Computed values

rigid-ion Morse (force field) run on Mg4Zn2GeO8 in I4/mmm finished: transverse sound velocity vt of the polycrystalline aggregate = 4.304 km s⁻¹, Debye temperature from elastic constants = 660.8 K
DFT-PBEsol run on SnHfSi2O8 in Cmmm, #65 finished: transverse sound velocity vt of the polycrystalline aggregate = 4.443 km s⁻¹, Debye temperature from elastic constants = 682.6 K
DFT-PBEsol run on Cd5ZnS4Te2 in Cm, #8 finished: transverse sound velocity vt of the polycrystalline aggregate = 1.812 km s⁻¹, Debye temperature from elastic constants = 203.3 K
DFT-PBEsol run on MoNi3 in P63/mmc, #194 finished: transverse sound velocity vt of the polycrystalline aggregate = 3.224 km s⁻¹, Debye temperature from elastic constants = 476.8 K
DFT-PBEsol run on CaMg2Te3 in Immm, #71 finished: transverse sound velocity vt of the polycrystalline aggregate = 2.425 km s⁻¹, Debye temperature from elastic constants = 265.0 K
DFT-PBEsol run on Be4SO3 in Cm finished: transverse sound velocity vt of the polycrystalline aggregate = 5.967 km s⁻¹, Debye temperature from elastic constants = 960.5 K
DFT-PBEsol run on Y3Fe2Cd in P4/mmm finished: transverse sound velocity vt of the polycrystalline aggregate = 1.989 km s⁻¹, Debye temperature from elastic constants = 241.5 K
PET-OMat-S (machine-learned potential) run on Ta8MnMo in P-1 finished: transverse sound velocity vt of the polycrystalline aggregate = 1.886 km s⁻¹, Debye temperature from elastic constants = 244.9 K
DFT-PBEsol run on TaVGa2 in Amm2 finished: transverse sound velocity vt of the polycrystalline aggregate = 2.260 km s⁻¹, Debye temperature from elastic constants = 306.4 K
DFT-PBEsol run on WNi2 in Immm, #71 finished: transverse sound velocity vt of the polycrystalline aggregate = 2.885 km s⁻¹, Debye temperature from elastic constants = 419.9 K
Stillinger-Weber (force field) run on CdZn5STe3Se2 in Cm, #8 finished: transverse sound velocity vt of the polycrystalline aggregate = 2.365 km s⁻¹, Debye temperature from elastic constants = 266.6 K
DFT-PBEsol run on Al4CSO3 in Cmc21 finished: transverse sound velocity vt of the polycrystalline aggregate = 4.781 km s⁻¹, Debye temperature from elastic constants = 666.3 K
MACE-MPA-0 (machine-learned potential) run on Sc2AlIn3Se6 in Cm, #8 finished: transverse sound velocity vt of the polycrystalline aggregate = 1.869 km s⁻¹, Debye temperature from elastic constants = 211.1 K
MACE-MPA-0 (machine-learned potential) run on La4NiPt3Bi4 in P-43m, #215 finished: transverse sound velocity vt of the polycrystalline aggregate = 1.815 km s⁻¹, Debye temperature from elastic constants = 200.9 K
MACE-MPA-0+D3(BJ) (machine-learned potential) run on Ba2Sr2O3 in Cmm2, #35 finished: transverse sound velocity vt of the polycrystalline aggregate = 1.475 km s⁻¹, Debye temperature from elastic constants = 160.9 K
DFT (LDA) run on PbSi5C6 in Pmm2, #25 finished: transverse sound velocity vt of the polycrystalline aggregate = 5.545 km s⁻¹, Debye temperature from elastic constants = 814.3 K